Compound & Symmetry & System & Functional & Remark & Result \\
\hline
Ni$_3$Si & Pm$\bar{3}$m, no. 221 & one I atom captured by the Ni monovacancy & r2SCAN+rVV10 on rescaled r2SCAN geometries & not checked against measurements; the lowest interstitial has a host atom off its site, which may take a high barrier to reach; the whole cell distorts with the interstitial, so it may depend much on the cell's size; the small cell strains the interstitial, raising its energy & log10 of the vacancy concentration per host atom required to trap 50% of the I at 100 °C -61.5; log10 of the vacancy concentration per host atom required to trap 50% of the I at 400 °C -33.7; log10 of the vacancy concentration per host atom required to trap 50% of the I at 800 °C -20.8 \\
hydroxylated monoclinic HfO$_2$(001), with 7.6 bridging OH per nm² & - & reaction O-AlMeCl* + H2O → O-AlCl(OH)* + CH4 (co-reactant's ligand exchange; following O-H* + AlMe2Cl → O-AlMeCl* + CH4; the grafted Al is bonded to two O and one OH of the surface), A$_{cell}$ = 1.06 nm² & RPBE//r2SCAN+rVV10 & not checked against measurements & adsorption energy E$_{ads}$ of the reactant (negative = exothermic) -0.34 eV; ΔE$_{rxn}$ (separated reactants → separated products) -1.49 eV; ΔE from infinitely separated reactants to infinitely separated products for the best of the sites tested -1.93 eV; energy of the adsorbed products relative to the separated reactants, prior to desorption -1.30 eV; E$_{des}$ of the gas-phase product -0.19 eV \\
α-cristobalite SiO2(101) with 4.9 single silanols per nm² & - & band of the O-H stretch of weakly hydrogen-bonded OH bonded to Si (the higher in wavenumber of 2 such; 2 modes per cell) at the reacting site before the step O-H* + HfCp(NMe2)3 → O-Hf(C5H5)(NMe2)2* + HNMe2, 1.6 nm² cell & PBEsol & not checked against measurements; rough, from few k-points & I$_{IR}$ per cell (in-plane, x + y) 790 km/mol \\
amorphous In-Ga-Zn oxide (In:Ga:Zn = 2:1:2) & - & O atom (bonded to 1 In and 3 Zn; 2.99 Å from the defect) at interstitial H (charge -1; as H on metal; nearest metals Zn at 1.6 Å, In at 1.9 Å, Ga at 3.4 Å, Zn at 3.5 Å and Zn at 3.5 Å) & r2SCAN & such values missed their lab check; a learned potential made the glass; usually not the lowest form at this charge; the sign means little, as η is near 1 & C_Q (e²qQ/h) of ¹⁷O 1.52 MHz; asymmetry parameter of the nuclear quadrupole interaction 0.97 \\
hydroxylated anatase TiO$_2$(001) at a terminal OH coverage of 4.7 nm⁻² & - & O atom (in CHO2; bonded to C, and to Ti of the surface; one of 2 alike) of the adsorbed product of the step OH* + HCOOH → O2CH* + H2O, adsorption density 0.78 nm⁻² & PBEsol ΔSCF on r2SCAN+rVV10 geometries & not checked against measurements; the real surface's full reconstruction is left out; the product may have lower forms & ΔBE(O 1s) vs. O bonded to C in HCOOH(g) -0.92 eV \\
Al(iPr-amd)(C$_2$H$_5$)* → Al(C$_2$H$_5$)* + iPr-amd* over Al-terminated NiAl(100) & - & iPr-amd: N,N'-diisopropylacetamidinate & rev-vdW-DF2 & this method puts whole depositions too far uphill & reaction energy relative to isolated adsorbed species, without coadsorbate interactions -0.46 eV \\
single Nb atom on free-standing monolayer 1H-WSe$_2$ with one Se of the top layer substituted by O & - & binding site reached from above the sheet & r2SCAN+rVV10 & - & electrons lost by Nb according to Bader charge analysis 1.10 e; m$_{Hirshfeld}$(Nb) 1.93 μ_B; total spin magnetic moment 3 μ_B; minimum Nb–O distance 2.08 angstrom; minimum Nb–Se distance 2.43 angstrom; minimum Nb–W distance 2.71 angstrom \\
bare Al(111) & - & W atom (in F5W; bonded to 5 F, and to Al of the surface) of the adsorbed product of the step WF6 → WF5* + F*, coverage 0.91 per nm² & RPBE ΔSCF on r2SCAN+rVV10 geometries & its lab check passed, but had no case like this; its calibration, in a metal, may not carry over; the product may have lower forms; less sure for a transition metal in a compound & W 4f7/2 core-level binding energy relative to E$_F$ (calibrated against one experimental peak) 32.75 eV \\
am-Ga$_2$O$_3$ & - & Ga atom (bonded to 4 O at 1.80 to 1.85 Å) (the lower in coupling of 2 such), undefected host, quenched structure no. 6 & r2SCAN with semicore states & such values missed their lab check; a learned potential made the glass & ⁷¹Ga quadrupolar coupling constant C_Q -13.7 MHz \\
monoclinic ZrO2 & P21/c & Si on Zr's site next to interstitial O, charge -1, spin 1/2, about C1 symmetry, nucleus: O with 4 Zr at 2.15 to 2.26 Å and 1 O at 2.37 Å, 3.95 Å from the atom with the most spin & HSE06 & this charge is never the stable one & Fermi contact hyperfine coupling a$_{iso}$ of ¹⁷O -5.00 MHz; ¹⁷O dipolar hyperfine coupling T (A∥ = a$_{iso}$ + 2T) -2.66 MHz; ¹⁷O quadrupolar coupling constant C$_Q$ 1.28 MHz; nuclear quadrupole coupling asymmetry η 0.33; ∫(ρ↑ − ρ↓) dV over the atom's Voronoi cell 0.014 electrons; N$_s$↑ − N$_s$↓ in the atom's PAW sphere 0.001 electrons \\
conversion of adsorbed CH$_2$CHCCCHCHC and adsorbed oxygen into adsorbed CHCHCCCHCHC and adsorbed OH on Ir(100) & - & - & r2SCAN+rVV10//rev-vdW-DF2 & not checked against measurements & reaction energy relative to isolated adsorbed species, without coadsorbate interactions -0.43 eV \\
Zr & P6$_3$/mmc, no. 194 & Zn hopping between interstitial positions & PBEsol on r2SCAN geometries & the same calculation in r2SCAN missed its lab check; a lower path may be missing & highest transition-state energy, with the substitutional dopant as the zero of energy 2.09 eV \\
gaseous Co(vtms)(CO)(NO) & - & name: carbonyl(nitrosyl)(vinyltrimethylsilane)cobalt & G0W0@ωB97X-D3(BJ)//ωB97X-D3(BJ) & not checked against measurements; spin-contaminated & vertical ionization energy from occupied level 19 (counted from the HOMO, degenerate levels as one) 14.7 eV; vertical ionization energy from occupied level 20 (counted from the HOMO, degenerate levels as one) 15.0 eV; vertical ionization energy from occupied level 21 (counted from the HOMO, degenerate levels as one) 15.3 eV; vertical ionization energy from occupied level 22 (counted from the HOMO, degenerate levels as one) 15.4 eV; vertical ionization energy from occupied level 23 (counted from the HOMO, degenerate levels as one) 15.4 eV; vertical ionization energy from occupied level 24 (counted from the HOMO, degenerate levels as one) 15.5 eV \\
amorphous InGaZnO$_4$ surface carrying 6.9 × 10¹⁴ OH/cm² & - & band of the wag of SiH2 bonded to N and O (one mode per cell) at the reacting site before the step O-H* + O-SiH2(NHtBu)* → (O)2SiH2* + tBuNH2 (earlier: SiH2(NHtBu)2 binds at O-H and loses NHtBu as tBuNH2), 1.2 nm² per periodic cell & r2SCAN+rVV10 & such values missed their lab check in r2SCAN+rVV10; one small patch, and a learned potential made the glass & vibrational frequency in the harmonic approximation 916 1/cm \\
α-GaN & - & Ca$_{\mathrm{Ga}}$–Mn$_{\mathrm{Ga}}$, charge 0, spin 3/2, about Cs symmetry, nucleus: Ga with 4 N at 1.89 to 2.03 Å, 3.3 Å from the atom with the most spin, mean of 2 alike & HSE06 & the isotropic part lacks core polarization & smallest-magnitude principal value of the ⁶⁹Ga hyperfine tensor 22.7 MHz; ⁶⁹Ga principal hyperfine coupling constant (second largest in magnitude) 23.1 MHz; largest-magnitude principal value of the ⁶⁹Ga hyperfine tensor 27.1 MHz \\
the reaction W(CH3)6* → W(CH2)(CH3)5* + H* on Si-terminated tetragonal WSi2(112) precovered with 3.2 N(CH3)2 per nm² & - & 1.24 nm² cell & harmonic transition-state theory on optB88-vdW//rev-vdW-DF2 & the same calculation in rev-vdW-DF2 missed its lab check on clean surfaces' barriers; may be too fast, as any rise to the separated fragments isn't counted & log10 of the forward rate constant in s⁻¹ at 200 °C 0.1; log10 of the forward rate constant in s⁻¹ at 300 °C 2.4; log10 of the forward rate constant in s⁻¹ at 400 °C 4.0; log10 of the reactive sticking coefficient at 300 °C, neglecting site blocking by the layer -7.6 \\
Ti & P6$_3$/mmc, no. 194 & triangular Ti islands of 15 atoms on the (0001) surface, one enclosed by square-microfacet (A) steps and the other by triangular-microfacet (B) steps, both one atom high on bulk lattice sites, without reconstruction, 6×6 slab supercell & PBEsol & not checked against measurements; includes the corners and the periodic images & island energy difference ΔE (A-type minus B-type steps) 13.0 meV; excess energy of the island bounded by A steps over that bounded by B steps, per atomic spacing of total edge length 0.8 meV \\
amorphous In-Ga-Zn oxide (In:Ga:Zn = 3:2:1) & - & O atom (neighbours Ga at 1.84 Å (which has 4 O), In at 2.11 Å (6 O), In at 2.14 Å (5 O); 2.73 Å from the defect) at an O vacancy (charge 0; the missing O was bonded to 1 In and 2 Ga; nearest metals In at 1.7 Å, Ga at 1.8 Å, Ga at 2.6 Å, Ga at 3.1 Å and In at 3.8 Å) & r2SCAN & such values missed their lab check; a learned potential made the glass; the sign means little, as η is near 1 & C_Q (e²qQ/h) of ¹⁷O 3.56 MHz; asymmetry parameter of the nuclear quadrupole interaction 1 \\
ZB InP & - & As$_{\mathrm{In}}$ center, spin-polarized, total moment 1 μB at charge state +1 and 0 μB at charge state 0 & DD-r2SCAN & such values missed their lab check & Franck–Condon shift d$_{FC}$ in charge state +1, from the geometry of charge state 0 0.18 eV; mean number of phonons emitted (Huang–Rhys factor) on relaxing in charge state +1 from the charge 0 geometry 7.8; effective phonon energy ħΩ in charge state +1, along the +1/0 configuration coordinate 22 meV; Franck–Condon shift d$_{FC}$ in charge state 0, from the geometry of charge state +1 0.19 eV; mean number of phonons emitted (Huang–Rhys factor) on relaxing in charge state 0 from the charge +1 geometry 8.0; effective phonon energy ħΩ in charge state 0, along the +1/0 configuration coordinate 22 meV \\
CH$_3$OH* → CH$_3$O* + H* on Mo(110) precovered with 1.8 CH$_2$CHCHCH$_2$/nm² & - & slab cell with a surface area of 1.12 nm² & r2SCAN+rVV10//rev-vdW-DF2 & the same calculation in rev-vdW-DF2 missed its lab check on clean surfaces' barriers; the layer has a lower arrangement that the search missed & reaction barrier measured from the adsorbed reactant 0.04 eV; reverse activation barrier from the separately adsorbed products 1.86 eV; coverage-induced shift of the transition-state energy from its clean-surface value, both relative to the gas phase -0.08 eV \\
amorphous In-Ga-O with In:Ga = 1:2 & - & O atom (bonded to 3 In; to 4 In without the defect; 3.59 Å from the defect) at an O vacancy (charge 0; the missing O was bonded to 1 In and 2 Ga; nearest metals In at 1.7 Å, Ga at 1.8 Å, Ga at 2.8 Å, Ga at 3.1 Å and In at 3.3 Å) & r2SCAN & not checked against measurements; a learned potential made the glass; includes a lasting rearrangement of the glass; with the core hole its sign may differ & O 1s BE shift (initial state only) vs. mean O BE of the defect-free film -0.95 eV; defect-induced initial-state shift in the O 1s binding energy of the same atom -0.45 eV \\
CCHCH$_2$CHCCHCO* on Pt(111) & - & - & rev-vdW-DF2 & - & minimum adsorbate–surface C–Pt distance 1.97 angstrom; d$_{max}$(C-C) within the adsorbate 1.53 angstrom; r(C–O) within the adsorbate 1.20 angstrom \\
Zn$_2$SnO$_4$ (P$_{4122}$) doped with 1.5×10^21 cm^-3 Ti on Zn sites (6.25% substitution) & - & periodic array of neutral dopants, site beside 6 O, at the undoped r2SCAN lattice, a competing form, moved to the site beside 4 O, site symmetry 2 & r2SCAN & not checked against measurements & total-energy difference relative to the preferred form with 2 site symmetry 0.70 eV; mean nearest-neighbour distance of titanium 1.954 angstrom; distance from Ti to its closest neighboring atom 1.897 angstrom; d$_{max}$(Ti–NN) 2.011 angstrom; Ti off-center displacement 0.08 angstrom; spin magnetic moment per dopant atom 1.01 μ_B \\
Sr-substituted polar orthorhombic Hf$_{0.5}$Zr$_{0.5}$O$_2$ with Sr on 6.25% of cation sites and 3.12% of the O sites vacant to compensate it & - & biaxially strained (0%) (001) film, single Hf$_{15}$Zr$_{15}$Sr$_2$O$_{62}$ SQS, coherent polarization reversal, O-crossing path through Pbcm (cation planes traversed) & r2SCAN+rVV10 & - & mean anion–cation relative displacement 0.680 angstrom; average dynamical charge per anion along the switching path -2.01 e \\